DFT results

According to r2SCAN ΔSCF on r2SCAN+rVV10 geometries, a surface Cu atom (bonded to 9 Cu, and to In of the adsorbate; level with the adsorbate-free surface's top heavy atom; one of 3 alike) beside intact adsorbed (3-dimethylaminopropyl)dimethylindium on clean Cu(111) (at a coverage of 1.14/nm²) (remark: its lab check passed, but had no case like this; partly dissociated, with a bond stretched by over 18%; at best metastable, as a reacted form is lower) has a core-level Cu 2p3/2 binding energy (from the Fermi level, calibrated to one measured line) of 932.66 eV, a core-level Cu 2p3/2 binding-energy shift (relative to the substrate's own line) of -0.14 eV, an initial-state part of the Cu 2p3/2 shift (relative to the substrate's own line) of -0.19 eV and a final-state (screening) part of the Cu 2p3/2 shift (relative to the substrate's own line) of 0.05 eV.